a (0001)-oriented TaGe$_{2}$ surface in P6$_{2}$22 (thickness t = 9.0 Å) was studied in DFT-r2SCAN, where its computed E$_{gap}$ equals 0.00 eV. Experimentally, bulk TaGe2 (C40, P6222) has a band gap of 0 eV (a metal, no gap).
NaC in Immm was studied in HSE06@PBE, where its computed E$_{gap}$ equals 4.72 eV.
A 2D sheet of ordered Hf$_{0.5}$Zr$_{0.5}$S$_{1.5}$Se$_{0.5}$ in Pm (layer number N = 1) was studied in PET-MAD-S 1.6+D3(BJ) (machine-learned potential), where its cleavage energy equals 0.34 J/m2.
C substituting for N (next to 3 Nb and 3 Ta) in Ta2Nb3N5 in P-6m2 (6.67% C) was studied in DFT-PBEsol (remark: doubtful), where its N(E) within ~0.4 eV of E$_{F}$ equals 0.183 states/eV per atom.